| Formula | Space group | Method | Mean atomic volume [A^3/atom] |
|---|---|---|---|
| hexagonal Cd3Ga3Ge2Pt | P-62m, No. 189 | LAK | 20.1 |
| In3P2Sb | I4/mmm | vdW-DF2 | 27.9 |